Computed values

According to r2SCAN+rVV10, B2CsIr2 [I4/mmm, No. 139] has a volume of 20.3 Å³ per atom.